Calculated properties

Calculations on tetragonal KAgF4 (space group I4/mcm) with HSE06 hybrid DFT yield a ΔE_f of -1.8 eV/atom.
Calculations on trigonal Ba2TiVS6 (space group P-3m1) with r2SCAN meta-GGA yield a calculated density of 4.16 g/cm^3, an energy relative to competing phases of 28 meV atom⁻¹ and an atomization energy per atom of 4.90 eV/atom.
Calculations on CeCrOsO6 (space group P312) with r²SCANh yield a ΔE_f of -2.3 eV/atom.
With r2SCAN meta-GGA, we obtain for hexagonal U3NbSb5 (space group P6_3/mcm) (remark: the magnetic order is undecided) a magnetization M of 0.4 μB/atom.
Calculations on orthorhombic CuBS2 (space group Pmc2_1) with r2SCAN meta-GGA yield a volume of 14 A^3/atom.
Calculations on Cu7Al7Cr6Se20 (space group C2) with r²SCAN+rVV10 yield a magnetization M of 0.6 μB/atom.
With GGA-PBE, we obtain for monoclinic BaTa2O6 (space group C2/m) a ΔE_f of -3.0 eV/atom.
With G0W0@r²SCAN, we obtain for orthorhombic CsBrCl2 (space group Pnma) an offset of the lowest direct bandgap above the fundamental bandgap in one-shot GW before excitonic corrections of 0.05 eV.